Calculated properties

tetragonal intermetallic LaCuGa₂Al₄ (P4/mmm) by WC -> DOS near E_F (about ±0.2 eV) 0.266 states/eV per atom
hexagonal AuYO₂ (gold yttrium oxide) (P6₃/mmc) by DFT (LDA) -> DOS near E_F (about ±0.2 eV) 0.178 states/eV per atom
orthorhombic intermetallic ZrCoZn (Cmcm), -1.6% uniaxial strain along [001] by DFT (r2SCAN) -> DOS near E_F (about ±0.2 eV) 0.543 states/eV per atom, ΔE vs. the undeformed cell 1.947 meV atom⁻¹, σ (uniaxial, tension positive) -2.648 GPa
RuSn2 (I4/mcm), +1.6% biaxial strain in the (100) plane, other dimensions held by optB88-vdW -> DOS near E_F (about ±0.2 eV) 0.669 states/eV per atom
Cd6Si2N (Fm-3m) by DFT (r2SCAN) -> DOS near E_F (about ±0.2 eV) 0.331 states/eV per atom
trigonal GaAl₃AsBi₃ (P3m1), on the lattice of GaAl3AsSb3 by hybrid DFT (HSE06) -> DOS near E_F (about ±0.2 eV) 0.032 states/eV per atom
orthorhombic Co₂Ru₂YLaB₄ (C222), -0.75% uniaxial strain along [100] by BEEF-vdW -> DOS near E_F (about ±0.2 eV) 0.317 states/eV per atom, ΔE vs. the undeformed cell 0.795 meV atom⁻¹, σ (uniaxial, tension positive) -2.117 GPa
alpha-Ti (P6₃/mmc), -2.4% uniaxial strain along [1-100] by vdW-DF3-opt2 -> DOS near E_F (about ±0.2 eV) 1.162 states/eV per atom, average Fermi velocity 2.658 10⁵ m/s, ΔE vs. the undeformed cell 4.669 meV atom⁻¹, σ (uniaxial, tension positive) -3.242 GPa
TiZn2 (P-3m1) by WC -> DOS near E_F (about ±0.2 eV) 0.586 states/eV per atom
cubic intermetallic Hf₂IrPd (Fm-3m), on the lattice of Hf2MnPd by DFT (r2SCAN) -> DOS near E_F (about ±0.2 eV) 0.698 states/eV per atom, average Fermi velocity 5.265 10⁵ m/s
orthorhombic ZrTa₂C (zirconium tantalum carbide) (Cmmm) by HSEsol -> DOS near E_F (about ±0.2 eV) 0.455 states/eV per atom, average Fermi velocity 4.488 10⁵ m/s
orthorhombic intermetallic NbMo₂Ir (Ama2) by MS-PBEl -> DOS near E_F (about ±0.2 eV) 1.025 states/eV per atom
orthorhombic intermetallic TaRu (Pnma) by DFT (LDA) -> DOS near E_F (about ±0.2 eV) 0.824 states/eV per atom
orthorhombic intermetallic Ba₂PtAu (Amm2) by N12 -> DOS near E_F (about ±0.2 eV) 0.544 states/eV per atom, average Fermi velocity 5.218 10⁵ m/s
trigonal Lu₃TeS₂ (P-3m1) by hybrid DFT (HSE06) -> DOS near E_F (about ±0.2 eV) 0.439 states/eV per atom, G_H 39.21 GPa, Young's modulus (Voigt–Reuss–Hill average) 102.7 GPa, C11 142.3 GPa, C12 56.98 GPa, C13 70.57 GPa
tetragonal FeRh₄Ge₃ (iron rhodium germanide) (P4/mmm) by HSEsol -> DOS near E_F (about ±0.2 eV) 0.378 states/eV per atom, spin polarisation near the Fermi level -11.89 %, maximum atom-resolved spin moment 3.547 μ_B